DFT results

According to DFT-PBE, a neutral F vacancy (site 2 of 4) in hexagonal F10NaSb3 (#173) (28-atom cell) (remark: doubtful) has a largest spin moment on one atom of 0.099 μB.

At the DFT-HSE06 level, the (0001) surface of rhombohedral Ni2O3 (nickel(III) oxide) (#167) (8.8 Å film) shows a largest spin moment on one atom of 1.615 μB.

At the WC level, the (100) surface of tetragonal LiCoPO4 (lithium cobalt phosphate) (#82) (11.9 Å film) shows a largest spin moment on one atom of 2.594 μB.

According to vdW-DF-cx, the (001) surface of HfVO4 (P21) (5.0 Å film) has a largest spin moment on one atom of 0.949 μB.